Task: estimate the optB86b-vdW result for PdNi3Si2 [P-3m1] (at 3 GPa).
Answer: calculated bandgap energy 0.0 eV

Task: estimate the HSEsol result for AsSbSTe2 [R3m].
Answer: calculated bandgap energy 0.0 eV

Task: estimate the DFT (PBEsol) result for Cs<sub>2</sub>RbYCl<sub>6</sub> [#225].
Answer: calculated bandgap energy 4.8 eV

Q: What does HSE03 give for Mg<sub>5</sub>ZnO<sub>6</sub> [#164]?
A: The calculated bandgap energy is 5.0 eV.

Q: What does DFT (PBE) give for Li<sub>2</sub>PbSi [#194]?
A: The calculated bandgap energy is 0.0 eV.

Q: What does vdW-DF give for MnAu [Pm-3m] (+1% uniaxial strain along [001])?
A: The calculated bandgap energy is 0.0 eV.
As measured, unstrained MnAu (phase not stated) has a band gap of 0 eV (metallic, no gap).

Task: estimate the DFT (PBE) result for LaCd<sub>2</sub>Ge<sub>2</sub> [#164].
Answer: calculated bandgap energy 0.0 eV

Q: What does DFT (PBE) give for Sc<sub>2</sub>O<sub>2</sub>Te [#139] (-2% uniaxial strain parallel to [001]) (remark: doubtful: the gap is so narrow that the bands may be crossed or inverted)?
A: The calculated bandgap energy is 0.1 eV.